First-principles data

Calculations on a surface Zr atom (bonded to 6 O, and to N of the adsorbate; 1.3 Å below the adsorbate-free surface's top heavy atom) beside intact adsorbed benzotriazole on hydroxyl-covered monoclinic ZrO2(-111) with a bridging OH density of 4.5 × 10¹⁴ cm⁻² (θ = 0.75 nm⁻²) with PBEsol ΔSCF on r2SCAN+rVV10 geometries (remark: its lab check passed, but had no case like this; at best metastable, as a reacted form is lower; a bond of the surface opens; less sure for a transition metal in a compound) yield a Zr 3d5/2 CLS relative to the substrate component of 0.21 eV.